HSE06+D3 run on Pt4S3Br2 (#119) finished: net magnetization = 0.00 μB per atom